Calculated properties

formula; symmetry; case; functional; specific surface energy [J/m2]; measured
Cd7Pb2; R-3m; (01-18) surface; r2SCAN meta-GGA; 0.47; -
K2N3Br(10-11) slab; R-3m; -; r2SCAN meta-GGA; 0.20; -
bcc Fe; Im-3m; (411) surface; r2SCAN meta-GGA; 2.58; Fe (δ, Im-3m): mean surface energy 1.91 J/m² (at melting point, in argon, zero creep)
Be2Zr(10-11) slab; P6/mmm; -; r2SCAN meta-GGA; 1.86; -